Computed values

1. Rb2Cu2GeS4 [C222]: rev-vdW-DF2 D_calc 3.75 g/cm3
2. Lu2Ni2Pb [Cmmm]: r²SCAN+rVV10 D_calc 11.63 g/cm3, energy relative to competing phases -22 meV atom⁻¹, cohesive energy per atom 4.95 eV/atom, DOS at the Fermi level 0.53 per eV per atom
3. MgZnGe [P4/nmm]: r2SCAN D_calc 5.01 g/cm3, cohesive energy per atom 2.47 eV/atom, DOS at the Fermi level 0.222 per eV per atom
4. HfVNiRh5 [P4/mmm]: r2SCAN D_calc 12.07 g/cm3, cohesive energy per atom 5.95 eV/atom, DOS at the Fermi level 0.628 per eV per atom
5. PtTa2Se6 [C2/m]: r²SCAN+D4 D_calc 8.41 g/cm3, energy relative to competing phases -5 meV atom⁻¹, DOS at the Fermi level 0.15 per eV per atom
6. CsScCl3 [P63/mmc]: r2SCAN D_calc 3.25 g/cm3, cohesive energy per atom 4.02 eV/atom
7. KCrThS4 [I4mm]: r²SCAN+rVV10 D_calc 4.89 g/cm3, energy relative to competing phases 152 meV atom⁻¹, cohesive energy per atom 4.93 eV/atom
8. HfSiSe [P4/nmm]: r²SCAN+rVV10 D_calc 8.74 g/cm3, energy relative to competing phases -62 meV atom⁻¹, cohesive energy per atom 5.86 eV/atom, DOS at the Fermi level 0.09 per eV per atom [observed: density 8.65 g/cm³ (tetragonal, X-ray density)]